crystal & symmetry & method & remark & highest-frequency Γ mode without LO–TO splitting [cm⁻¹] \\
\hline
ScYRb$_{2}$Se$_{4}$ & P2/m & r2SCAN & without LO-TO splitting & 246 \\